Simulation summary

| Crystal | Case | Functional | Remark | Energy relative to AcB CaB stacking [meV per unit cell] | Spacing of the atomic planes bounding the van der Waals gap [Å] |
|---|---|---|---|---|---|
| bilayer of BiTeBr (Te-Bi-Br from the bottom) on BiTeBr (Br-Bi-Te from the bottom) midway between AcB CaB and AcB AbC stacking | bottom-up stacking notation, uppercase anions | r2SCAN+rVV10 | not checked against measurements | 22.35 | 3.439 |